rVV10 run on WMoSe4 in Pmma, neutral Mo-on-Se antisite (next to 2 Mo and 1 W), 24-atom cell finished: mean outward shift of the defect site's first shell of neighbours = -0.066 Å, largest shift of a host atom = 0.072 Å